First-principles data

| crystal | symmetry | system | functional | remark | result |
|---|---|---|---|---|---|
| chlorinated monoclinic HfO2(-111), with 2.3 terminal Cl and 6.9 bridging Cl per nm² | - | one impact of a neutral 25 eV Ar atom, incident along the normal, aimed at a point 0.1 Å from the highest Hf atom, on a line that passes 0.10 Å from Hf at the top and 1.27 Å from O 1.5 Å below the top, slab at 0 K, depths below the host's highest atom, negative above it | r2SCAN molecular dynamics | one trajectory, not a mean | Ek(projectile) at t = 1.2 fs 25.03 eV; Ek(projectile) at t = 7.1 fs 24.96 eV; Ek(projectile) at t = 13 fs 24.39 eV; Ek(projectile) at t = 19.1 fs 22.25 eV; Ek(projectile) at t = 25.6 fs 17.69 eV; Ek(projectile) at t = 35.2 fs 1.41 eV |
| O loss from CuO(acac)* to give Cu(acac)* and O* on Cu(111) | - | acac: acetylacetonate | harmonic transition-state theory on r2SCAN+rVV10//rev-vdW-DF2 | the same calculation in rev-vdW-DF2 missed its lab check on barriers; the saddle has no imaginary mode on a rigid slab | lg(k_fwd/s⁻¹) at 200 °C 6.8; lg(k_fwd/s⁻¹) at 300 °C 7.9; lg(k_fwd/s⁻¹) at 400 °C 8.7; log10(k_rev/s⁻¹) at 300 °C, per site at unit coverages 10.0 |
| H-covered Si(001)-2×1, strained by −1.5% in its plane | - | reaction SiH2(g) + H* → SiH3* (insertion in a surface bond) at a surface Si atom, 2.29 nm² cell | HSE06-D3(BJ)//r2SCAN+rVV10 | not checked against measurements; a structure isn't fully relaxed | overall reaction energy, from the separated reactants to the product -3.04 eV |
| Ni2Al3 | P-3m1 | Ni on Al's site paired with one Al vacancy | RPBE | the same calculation in r2SCAN missed its lab check on diffusion in compounds; its lowest form is Ni vacancy plus 2 × Ni on Al's site | E_f,eff (300 °C, stoichiometric composition) 4.61 eV |
| vacant O site in amorphous In–Ga–Zn oxide (In:Ga:Zn = 10:1:1) | - | averaged over 7 O sites, each coordinated by 4 In | hybrid DFT (HSE06) | a learned potential made the glass; probably too shallow; leaves out levels buried in the valence band; some of its traps are shallow in r2SCAN, and may ionise in a larger cell | ε_def − E_CBM (occupied Kohn-Sham level), q = 0 -0.82 eV |
| wurtzite GaN doped with 16.7% Sb on the cation sites | - | relaxed lattice parameters and positions (zero stress), one Ga40Sb8N48 SQS, no configurational averaging | DFT-PBEsol | not checked against measurements; the gap is narrow, which makes responses unsure | kt² 0.0 % |
| SiHF(a) → SiH(a) + F(a) on the Ir(211) facet | - | - | r2SCAN+rVV10//rev-vdW-DF2 | the same calculation in rev-vdW-DF2 missed its lab check | reaction barrier measured from the adsorbed reactant 1.00 eV |
| SiH3(NMe2) adsorbed on bare β-Ga2O3(010) | - | coverage 0.73 per nm², reacted: split into SiC2H8N (on Ga and O) and H (on Ga), 1 Si-H bond opened | RPBE-D3//r2SCAN+rVV10 | not checked against measurements; the surface is metastable, as it has a lower form; other products may be lower | reactive adsorption energy E_ads vs. gas-phase adsorbate (more negative = stronger binding) -3.11 eV |
| gas-phase fragmentation [BCl3(OH2)]⁻ (weakly associated fragments) → [BCl3]⁻ + H2O | - | - | ωB97M-V//ωB97X-D3(BJ) | not checked against measurements | D(0 K) 0.74 eV |
| GaN | - | iron–vacancy defect pair (Fe_Ga–V_N), charge +2, spin 2, about Cs symmetry, nucleus: Fe with 3 N at 1.93 Å, part of the defect and with the most spin | hybrid DFT (HSE06) | transition-metal guests' couplings missed their lab check; the orbital term is left out, and may be large | ⁵⁷Fe isotropic HFC constant -16.4 MHz; b(⁵⁷Fe) in A∥ = a + 2b -3.49 MHz |
| bare Co(0001) | - | reaction [C6H17N2Si]* + HfCl4 → Cl* + [C6H17N2Si]HfCl3* at a full inhibitor layer of bis(dimethylamino)dimethylsilane (bound by SiMe2(NMe2)2 → SiC6H17N2* + ½ H2; 0.7 per nm²), 1.47 nm² cell | r2SCAN+rVV10 | not checked against measurements; other bonds change too | ΔE, separated reactants → adsorbed products -1.68 eV |
| HCOOH* + O* -> HCOO* + OH* on Ru (0001) | - | - | r2SCAN+rVV10//rev-vdW-DF2 | the same calculation in rev-vdW-DF2 missed its lab check | activation energy relative to the separately adsorbed reactants 0.54 eV |
| a-Si2N2O (NH2: 1.7 nm⁻², OH: 3.4 nm⁻², NH: 3.4 nm⁻²) | - | reaction O-H* + SiHCl3 → O-SiHCl2* + HCl, 1.18 nm² supercell, gas pressure 10 Pa | transition-state theory on optB88-vdW//r2SCAN+rVV10 | r2SCAN+rVV10 missed its lab check on sticking probabilities; includes a surface proton's move; its edge-sharing tetrahedra may be unusually reactive; one patch of a glass that a learned potential made; the adsorbed by-product has given its proton to another atom; the slab has a lower form | base-10 logarithm of the per-site net rate in s⁻¹ at 150 °C, assuming no competing reactions 1.9; base-10 logarithm of the per-site net rate in s⁻¹ at 250 °C, assuming no competing reactions 1.2; base-10 logarithm of the per-site net rate in s⁻¹ at 350 °C, assuming no competing reactions 0.8; base-10 logarithm of the per-site net rate in s⁻¹ at 450 °C, assuming no competing reactions 0.5 |
| P adatom on Al-terminated Al3Ta(110) | - | - | rev-vdW-DF2 | - | net Bader charge of the adsorbate -1.62 e; work-function difference between the surface with and without the adsorbate, one adsorbate per 1.4 nm² 0.31 eV; ω_max of the adsorbate (harmonic) 327 cm^-1 |
| gas-phase dissociative ionization e⁻ + TeMeBr → TeMe + Br⁺ + 2 e⁻ | - | - | r2SCAN-D4//ωB97X-D3(BJ) | not checked against measurements | thermodynamic energy threshold E_thr at 0 K 14.01 eV |
| an isolated pair of neutral H and Au atoms | - | lowest electronic state found, head-on collision, by centre-of-mass energy | scalar-relativistic Hartree-Fock | not checked against measurements | minimum internuclear distance at a collision energy of 1 eV 1.166 Å; minimum internuclear distance at a collision energy of 3 eV 1.084 Å; minimum internuclear distance at a collision energy of 10 eV 0.931 Å; minimum internuclear distance at a collision energy of 30 eV 0.751 Å; minimum internuclear distance at a collision energy of 100 eV 0.547 Å; minimum internuclear distance at a collision energy of 300 eV 0.377 Å |
| reduced-density amorphous InGaZnO4 (ρ = 5.53 g cm⁻³) | - | In atom (bonded to 5 O; to 6 O without the defect; 2.58 Å from the defect) at an O vacancy holding two H (charge +2; as one H on metal and a hydroxyl; the missing O was bonded to 2 In, 1 Ga and 1 Zn; nearest metals Ga at 1.7 Å, Zn at 2.0 Å, In at 2.6 Å, In at 2.9 Å and Ga at 3.1 Å) | HSE06 on r2SCAN geometries | such values missed their lab check, which had only other elements; a learned potential made the glass | quadrupole coupling constant C_Q of ¹¹⁵In 180 MHz |
| indium zinc oxide (amorphous, 1 In per 5 Zn) | - | O atom (bonded to 1 In and 3 Zn; 3.19 Å from the defect) at an O vacancy holding one H (charge +1; as H on metal; the missing O was bonded to 4 Zn; nearest metals Zn at 1.9 Å, Zn at 2.0 Å, Zn at 2.0 Å, Zn at 2.8 Å and Zn at 3.1 Å) | HSE06 on r2SCAN geometries | such values missed their lab check; a learned potential made the glass | ¹⁷O quadrupolar coupling constant C_Q -1.82 MHz |
| titanium–copper neutral-atom pair in isolation | - | head-on impact, CM-frame energies, lowest electronic state obtained | scalar-relativistic Hartree-Fock | not checked against measurements | minimum internuclear distance at a collision energy of 3000 eV 0.3541 Å |
| amorphous SiO2 with 4.1 OH per nm², carrying the product of O-H* + Ru(C6H6)(chd) → O-Ru(C6H6)(chd·H)* | - | H2 adsorbed, simulation cell cross-section 1.45 nm² | ωB97M-V//r2SCAN+rVV10 | not checked against measurements; one patch of a glass that a learned potential made; the precursor's own reaction is doubtful; the reference surface relaxed to a lower form; the slab has a lower form | molecular adsorption energy (negative if bound) -0.11 eV |
| Hf(NH)I3*-to-Hf(HI)NI2* step over the Hf/N-terminated HfN(100) facet | - | - | rev-vdW-DF2 | this method missed its lab check; the program warned about an electronic state | reaction barrier measured from the adsorbed reactant 3.25 eV |
| COH(ads) → CO(ads) + H(ads) on NiSi(111) with mixed Ni/Si termination | - | - | harmonic transition-state theory on optB88-vdW//rev-vdW-DF2 | the same calculation in rev-vdW-DF2 missed its lab check on barriers | lg(k_fwd/s⁻¹) at 200 °C 8.6; lg(k_fwd/s⁻¹) at 300 °C 9.2; lg(k_fwd/s⁻¹) at 400 °C 9.6; log10(k_rev/s⁻¹) at 300 °C, per site at unit coverages -0.5 |
| charge-compensated Al/Y co-doped polar orthorhombic ZrO2 (Pca2_1) with Al on 3.12% and Y on 3.12% of cation sites and vacancies on 1.56% of O sites | - | zero stress, single Zr30AlYO63 SQS, single domain, axis 1 ∥ long axis, axis 3 ∥ P (fluorite reference) | DFT (LDA) | not checked against measurements | elastic stiffness C11 360 GPa; elastic stiffness C22 381 GPa; elastic stiffness C33 373 GPa; elastic stiffness C23 131 GPa; elastic stiffness C13 119 GPa; elastic stiffness C12 150 GPa |
| Cu2O(100) slab with 5.6 bridge-bonded OH per nm² (native Cu oxide model) | - | reaction HfCp2Me2 → Hf(C5H5)2Me* + Me* (with one of the surface's OH pulled off it and onto the Hf in the product's settled form, so that the unit has no bond to the surface; HfCp2Me2 = bis(cyclopentadienyl)dimethylhafnium), 1.43 nm² supercell, gas pressure 10 Pa | transition-state theory on optB88-vdW//r2SCAN+rVV10 | r2SCAN+rVV10 missed its lab check on sticking probabilities; a product has no bond to the surface, and might desorb; the product can fall back, so it assumes a further step that takes 1 s; with estimated vibrations | base-10 logarithm of the per-site net rate in s⁻¹ at 150 °C, assuming no competing reactions -3.9; base-10 logarithm of the per-site net rate in s⁻¹ at 250 °C, assuming no competing reactions -3.7; base-10 logarithm of the per-site net rate in s⁻¹ at 350 °C, assuming no competing reactions -3.5; base-10 logarithm of the per-site net rate in s⁻¹ at 450 °C, assuming no competing reactions -3.5 |